Computed values

Crystal; Symmetry; System; Theory; Remark; Result
Zn4SSe2Te; I-42m; -; Stillinger-Weber (force field); -; "isotropic shear modulus μ (Hill approximation) 33.50 GPa; modulus of elasticity (Hill average) 87.62 GPa; elastic modulus C11 109.3 GPa; elastic modulus C12 55.89 GPa; elastic modulus C13 60.21 GPa; elastic modulus C33 113.5 GPa"
scandium silver carbide (Sc2Ag2C); R-3m; -; GGA-PBEsol; -; lowest optical-branch frequency at the BZ center (negative for an imaginary mode) 71.33 1/cm
PNO; P32; -; GGA-PBEsol; -; volume per atom 11.3 Å3/atom
intermetallic Hf2WPd; P4/mmm; +4.5% uniaxial strain along [110]; BEEF-vdW; -; "density of electronic states g(E) within roughly 0.2 eV on either side of the Fermi level 0.753 states/eV per atom; average vF 3.885 10⁵ m/s; strain energy 20.64 meV per atom; axial stress under uniaxial loading (tensile positive) 7.626 GPa"
intermetallic AlMoPt6; P4/mmm; -; r²SCAN; -; "phonon-limited in-plane resistivity ρab at 300 K 31.99 uOhm cm; phonon-limited resistivity along the c axis at 300 K 114.8 uOhm cm; electron-phonon coupling constant λ 0.528; mean free path of electrons at 300 K 3.372 nm"
lanthanum lutetium silver sulfide (LaLu4AgS8); R3m; -; WC; doubtful: it includes the strain energy of another functional's geometry; formation energy per atom -1.80 eV/atom
Mg3CuAl3Si2; P-62m; -; rVV10; -; computed energy band gap 0.00 eV
AsN2F5; Immm; -; rVV10; -; bulk modulus B0 14 GPa
Hg2Ga2S3Te; P3m1; at 1 GPa; r2SCAN+D3(BJ); -; volume per atom 25.1 Å3/atom
intermetallic Nb6PtAl; Pm-3; -; HSE12s; -; volume per atom 17.1 Å3/atom
double perovskite MgLa2GeO6; -; at 5 GPa; PBE0; -; lowest optical-branch frequency at the BZ center (negative for an imaginary mode) 39.21 1/cm
tantalum zirconium molybdenum phosphide (TaZrMo2P4); Amm2; -; r²SCAN; -; "mass density 7.745 g/cc; average nearest-neighbor distance 2.484 angstrom; cell parameter a 3.311 angstrom; lattice constant b 6.567 angstrom; lattice constant c 11.59 angstrom; average distance from the Zr site to its 6 nearest neighbors 2.599 angstrom"
AlBN2; P-4m2; at 5 GPa; HSE; -; computed minimum direct energy gap 4.422 eV
V2TiSiC4; P3m1; on the lattice of Ta2TiSiC4; r²SCAN; without LO-TO splitting; highest Γ-point phonon frequency 644 1/cm
Ag4I3Cl; Pm-3m; -; r²SCAN; -; formation energy per atom -0.43 eV/atom
copper cobalt chromium oxide (Cu2CoCrO4); C2/m; -; PET-OMat-S (machine-learned potential); -; bulk modulus B0 151 GPa
intermetallic Pd3Mg2In; P-3m1; -; AM05; -; formation energy per atom -0.66 eV/atom
intermetallic Ir4PdAuZn6; I4/mmm; -; GGA-PBEsol; -; bulk modulus B0 205 GPa
hafnium platinum silicide (HfPt6Si4); P-6m2; -; GGA-PBEsol; -; volume per atom 15.1 Å3/atom
Cd4SeTe3; P3m1; -; GGA-PBEsol; -; formation energy per atom -0.41 eV/atom
InGa2Zn; P4/mmm; on the lattice of InGa2Sn; GGA-PBEsol; doubtful; average vF 10.41 10⁵ m/s
intermetallic Ir2Ni; P-3m1; -; GGA-PBEsol; -; magnetic moment per atom 0.03 μB/atom
In5GaAsPSb4; Cm; +1% uniaxial strain along [100]; GGA-PBEsol; -; volume per atom 30.9 Å3/atom
hafnium gallium carbide (Hf2GaC); P63/mmc; -; r²SCAN; without LO-TO splitting; highest Γ-point phonon frequency 596 1/cm